1. ZrSeS on PtSSe: r2SCAN+rVV10 with HSE06 band edges electron barrier from the lower sheet into the upper -0.941 eV
2. PtS2 on HfSe2: r2SCAN+rVV10 with HSE06 band edges electron barrier from the lower sheet into the upper 0.485 eV
3. MoO3 on SnS2: r2SCAN+rVV10 with HSE06 band edges electron barrier from the lower sheet into the upper -1.69 eV
4. MoSeS on Mo0.25W0.75Te2: r2SCAN+rVV10 with HSE06 band edges electron barrier from the lower sheet into the upper -0.658 eV
5. MoTeS on MoSe2: r2SCAN+rVV10 with HSE06 band edges electron barrier from the lower sheet into the upper -0.873 eV
6. bismuth oxyiodide/phosphorene vdW heterojunction: r2SCAN+rVV10 with HSE06 band edges electron barrier from the lower sheet into the upper -0.937 eV
7. hafnium diselenide/MoSeTe vdW heterojunction: r2SCAN+rVV10 with HSE06 band edges (remark: unreliable, as it has next to no gap) electron barrier from the lower sheet into the upper -1.26 eV
8. HfSe2 on PtTe2: r2SCAN+rVV10 with HSE06 band edges (remark: unreliable, as it has next to no gap) electron barrier from the lower sheet into the upper -0.703 eV
9. MoxW1−xTe2 (x = 0.25)/ZrSeS vdW heterojunction: r2SCAN+rVV10 with HSE06 band edges (remark: unreliable, as it has next to no gap) electron barrier from the lower sheet into the upper 1.13 eV
10. In2Se3-tet/tellurium dioxide vdW heterojunction: r2SCAN+rVV10 with HSE06 band edges electron barrier from the lower sheet into the upper -1.04 eV
11. bismuth oxybromide/SiH vdW heterojunction: r2SCAN+rVV10 with HSE06 band edges electron barrier from the lower sheet into the upper -2.33 eV
12. zirconium nitride bromide/gallium selenide vdW heterojunction: r2SCAN+rVV10 with HSE06 band edges electron barrier from the lower sheet into the upper -1.06 eV
13. PtTeS/WSSe vdW heterojunction: r2SCAN+rVV10 with HSE06 band edges (remark: unreliable, as it has next to no gap) electron barrier from the lower sheet into the upper -1.72 eV
14. WSTe/gallium(II) sulfide vdW heterojunction: r2SCAN+rVV10 with HSE06 band edges electron barrier from the lower sheet into the upper 0.549 eV
15. platinum ditelluride/platinum disulfide vdW heterojunction: r2SCAN+rVV10 with HSE06 band edges electron barrier from the lower sheet into the upper 0.186 eV
16. HfSSe on WSSe: r2SCAN+rVV10 with HSE06 band edges electron barrier from the lower sheet into the upper -1.44 eV